Simulation summary

| formula | space group | functional | result |
|---|---|---|---|
| Cl6NiRbZn | C2 | r2SCAN+U+rVV10 | energy above hull 112 meV/atom; density 2.92 g/cm³ |
| Sr4Pd4O11 | P1 | r²SCAN | theoretical least direct gap 0.12 eV |
| Br6GaHfRb | P-31c | r2SCAN+rVV10 | hole mass (in the ab plane) 8.4 m_e; hole mass (along c) 34 m_e |
| Ge2La6Zn | Immm | r²SCAN | resistivity times mean free path along worst axis 64.5 ×10⁻¹⁶ Ω m² |